We ran a mean-field microkinetic model on r2SCAN+rVV10//rev-vdW-DF2 (worse than guessing on published processes) on ruthenium thermal ALD on the Ru(0001) surface with alternating exposures to Ru(C6H6)(trimethylenemethane) and N2O (doses: 10 Pa for 2 s then 100 Pa for 10 s, with 5 s purges, tmm: trimethylenemethane) (remark: this model missed its lab check; the model has no sink for the precursor's carbon, so any that stays limits growth; no growth of Ru, with solid C favoured; that may be false, as this functional puts deposition too far uphill) and found that its net number of Ru atoms deposited per unit area per cycle at 100 °C is 0.00 atoms/nm² and its net number of Ru atoms deposited per unit area per cycle at 200 °C is 0.00 atoms/nm².